Calculated properties

When As on N's site next to Zn on Ga's site in wurtzite GaN [P63mc] (charge 0, spin 1/2, about Cs symmetry, nucleus: Ga with 3 N at 1.92 to 1.94 Å and 1 As at 2.28 Å, 2.28 Å from the atom with the most spin, mean of 2 alike) is calculated with PBEsol on HSE06 geometries, the e²qQ/h for ⁶⁹Ga is 10.3 MHz and the Voronoi spin population of the atom is 0.015 electrons. We ran PBEsol on HSE06 geometries on substitutional lithium on the gallium site in β-gallium oxide (charge -1, spin 1/2, on the Ga site with 4 O at a mean 1.84 Å, about Cs symmetry, nucleus: Ga with 6 O at 1.93 to 2.12 Å, 4.7 Å from the atom with the most spin, mean of 2 alike) and found that its e²qQ/h for ⁶⁹Ga is 12.0 MHz and its Voronoi spin population of the atom is 0.000 electrons.